{"formula": "Mg2HgZnS4", "sg": "No. 121", "case": "H in an interstitial position (H(i))", "xc": "r²SCAN with HSE06 band edges", "no. of unpaired e⁻ (charge +1)": 0.00, "no. of unpaired e⁻ (charge 0)": 1, "no. of unpaired e⁻ (charge -1)": 0.00}
{"formula": "SrGaTaO5", "sg": "C2/c", "case": "F on O's site, site 4e at 0 0.06 0.25", "xc": "r²SCAN with HSE06 band edges", "remark": "further charges may be stable", "no. of unpaired e⁻ (charge +1)": 0.00, "no. of unpaired e⁻ (charge 0)": 1}
{"formula": "SrLaMgTaO6", "sg": "Pc", "case": "Li on Sr's site", "xc": "r²SCAN with HSE06 band edges", "no. of unpaired e⁻ (charge +2)": 1, "no. of unpaired e⁻ (charge +1)": 0.00, "no. of unpaired e⁻ (charge 0)": 1, "no. of unpaired e⁻ (charge -1)": 0.00}
{"formula": "NaCdAs", "sg": "No. 62", "case": "interstitial As (As(i))", "xc": "r²SCAN with HSE06 band edges", "remark": "further charges may be stable", "no. of unpaired e⁻ (charge +1)": 0.00, "no. of unpaired e⁻ (charge 0)": 1}
{"formula": "Ba6SrZr(BO3)6", "sg": "No. 148", "case": "Be on the B site (Be(B))", "xc": "r²SCAN with HSE06 band edges", "no. of unpaired e⁻ (charge +1)": 0.00, "no. of unpaired e⁻ (charge 0)": 1, "no. of unpaired e⁻ (charge -1)": 0.00}
{"formula": "KNaLaNbO5", "sg": "P4/nmm", "case": "W on Nb's site", "xc": "r²SCAN with HSE06 band edges", "no. of unpaired e⁻ (charge +1)": 0.00, "no. of unpaired e⁻ (charge 0)": 1}
{"formula": "Dy2OS2", "sg": "No. 62", "case": "antisite O on the S sublattice (O(S)), Wyck. 4c, x/a = 0.4, y/b = 0.25, z/c = 0.01", "xc": "r²SCAN with HSE06 band edges", "no. of unpaired e⁻ (charge +1)": 1, "no. of unpaired e⁻ (charge 0)": 0.00}
{"formula": "AgCuCdSiS4", "sg": "No. 82", "case": "F on the S site (F(S))", "xc": "r²SCAN with HSE06 band edges", "no. of unpaired e⁻ (charge +1)": 0.00, "no. of unpaired e⁻ (charge 0)": 1, "no. of unpaired e⁻ (charge -1)": 0.00}